DFT results

Crystal, Symmetry, Case, Theory, Result
zincblende CdTe, "F-43m, no. 216", Mn_Cd center, HSE, "nearest-neighbour distance dNN of Mn (neighbour: Te), charge 0 2.76 angstrom; off-center distance of the Mn dopant, charge state 0 0.05 angstrom"
trigonal Te, -, Mn_i center, r²SCAN+rVV10, "nearest-neighbour distance dNN of Mn (neighbour: Te), charge +2 2.74 angstrom; nearest-neighbour distance dNN of Mn (neighbour: Te), charge +1 2.61 angstrom"